Computed values

Cu<sub>5</sub>Sn<sub>2</sub>Te<sub>7</sub> (space group No. 5), (001)-oriented surface, terminated by a half-occupied layer of Cu, with Te beneath by r²SCAN+rVV10 -> surface formation energy 0.57 J/m^2
tetragonal InTe (space group I4/mcm), (101) surface, ending in half a plane of In over Te by r²SCAN+rVV10 -> surface formation energy 0.51 J/m^2
o-HfO<sub>2</sub> (space group No. 29), Mg dopant on a Hf site adjacent to a Sr dopant on a Hf site by HSE (remark: the host may rearrange around Mg_Hf–Sr_Hf(0); shallow levels aren't counted) -> maximum stable charge 0 e
Mg<sub>2</sub>TiO<sub>4</sub> (space group No. 91), Ti vacancy by HSE (remark: further charges may be stable) -> E(-3/-4) - E<sub>VBM</sub> 3.17 eV, E<sub>CBM</sub> - E(-3/-4) 2.07 eV
CuNb<sub>13</sub>O<sub>33</sub> (space group No. 12), (001)-oriented surface, terminated by a half-occupied layer of NbO, with O beneath by r²SCAN -> offset of occupied surface levels above the VB edge 0.48 eV, empty surface state depth below E<sub>C</sub> 0.43 eV, mean tensile surface stress (τ<sub>11</sub> + τ<sub>22</sub>)/2 0.8 N/m
Si<sub>2</sub>BAs (space group No. 122), (101)-oriented surface, As-terminated, with Si beneath, from the bulk band edges by HSE -> conduction band minimum below the vacuum level 4.82 eV
MgTa<sub>2</sub>O<sub>6</sub> (space group No. 60), interstitial O by r²SCAN with HSE06 band edges -> E(+1/0) - E<sub>VBM</sub> 1.55 eV, E<sub>CBM</sub> - E(+1/0) 4.21 eV, E(0/-2) - E<sub>VBM</sub> 3.04 eV, E<sub>CBM</sub> - E(0/-2) 2.72 eV
Ta<sub>3</sub>Ru<sub>5</sub>B<sub>2</sub> (space group No. 127), (110)-oriented surface, terminated by 2 Ru, with Ta<sub>2</sub>Ru<sub>2</sub>B<sub>2</sub> beneath by r²SCAN -> electron work function 4.01 eV
C15 LaRh2 (space group Fd-3m), (111) surface, ending in Rh over La and, on the other side, ending in La over 3 Rh by r²SCAN -> γ<sub>avg</sub> 1.61 J/m^2, mean surface stress (f<sub>xx</sub> + f<sub>yy</sub>)/2 (tension positive) 3.2 N/m
C<sub>17</sub>H<sub>11</sub>NdO<sub>11</sub> (space group No. 2) by r²SCAN+rVV10 (remark: 4f levels left out) -> theoretical monolayer bandgap E<sub>g</sub> 3.28 eV, theoretical lowest single-layer direct bandgap 3.30 eV
SrPb2O2Br2 (space group C2/m) by r²SCAN+rVV10 -> Pb–O nearest-neighbor distance 2.26 angstrom, Sr–O nearest-neighbor distance 2.42 angstrom, Sr–Br nearest-neighbor distance 3.02 angstrom
Ta<sub>2</sub>N (space group No. 162), Rh in dilute solid solution by r²SCAN (remark: it replaces Ta) -> E<sub>sol</sub> at the solubility limit 2.50 eV, ΔV on adding the solute -0.2 Å³ per solute atom
Co<sub>3</sub>Ni<sub>8</sub> (space group No. 12), (113)-oriented surface, Co<sub>3</sub>Ni<sub>8</sub>-terminated, with Co<sub>3</sub>Ni<sub>8</sub> beneath by r²SCAN -> local magnetic moment of the topmost Ni atoms 0.84 μ_B, local magnetic moment of the topmost Co atoms 2.04 μ_B
WCo<sub>3</sub> (space group No. 187), (0001)-oriented surface, Co-terminated, with W beneath by r²SCAN -> electron work function 4.38 eV
Sr2PdO3 (space group Immm), Pd and Sr on each other's sites, charge: 0 by r²SCAN (remark: ends as another defect, in which an exchanged atom lies far from the site that it was given) -> ΔE for site exchange of a nearby atom pair 4.55 eV
Ba<sub>0.35</sub>Ca<sub>0.65</sub>WO<sub>4</sub> (space group No. 15), randomly mixed alloy by HSE -> theoretical E<sub>gap</sub> 5.89 eV
La2SnO5 (space group Pnma), (101) surface, ending in SnO2 over LaO2 by r²SCAN -> vertical relaxation of surface tin (negative towards the centre of the slab) -0.05 angstrom
ZrTiBi (space group No. 139), (110)-oriented surface, terminated by a half-occupied layer of Ti, with ZrBi beneath by r²SCAN -> vertical relaxation of surface titanium (negative towards the centre of the slab) -0.70 angstrom
C14 YOs2 (space group P63/mmc), (0001) surface, ending in half a plane of Os over Y by r²SCAN -> electron work function 2.65 eV
hexagonal La<sub>2</sub>O<sub>3</sub>, Ti dopant on a La site by HSE -> E(+1/0) - E<sub>VBM</sub> 3.97 eV, E<sub>CBM</sub> - E(+1/0) 1.31 eV, E(0/-1) - E<sub>VBM</sub> 4.74 eV, E<sub>CBM</sub> - E(0/-1) 0.54 eV, E(-1/-2) - E<sub>VBM</sub> 4.84 eV, E<sub>CBM</sub> - E(-1/-2) 0.44 eV
diamond-cubic Si, diffusion of Si-site S via Si vacancies, neutral by r²SCAN (remark: By r2SCAN's final energies the form with 2 unpaired electrons is 0.03 eV lower, but its own barrier failed a test; By HSE06's final energies the form with 2 unpaired electrons is 0.12 eV lower, but its own barrier failed a test; this method missed its lab check) -> three-dimensional diffusion barrier 2.07 eV
HfZr3O8 (space group I-42m), Nb on Zr's site, site 4d at 0 0.5 0.25 by r²SCAN with HSE06 band edges -> E(0/-1) - E<sub>VBM</sub> 4.49 eV, E<sub>CBM</sub> - E(0/-1) 1.34 eV
H-LaBO<sub>3</sub> (space group No. 11), (10-1)-oriented surface, terminated by 2 O, with B beneath by r²SCAN -> vertical relaxation of surface oxygen (negative towards the centre of the slab) -0.18 angstrom
Sc<sub>6</sub>CP<sub>2</sub>Se<sub>3</sub> (space group No. 12), (001)-oriented surface, Sc-terminated, with Se beneath and, on the other side, P-terminated, with Sc beneath by r²SCAN -> γ<sub>avg</sub> 1.60 J/m^2, mean surface stress (f<sub>xx</sub> + f<sub>yy</sub>)/2 (tension positive) 0.6 N/m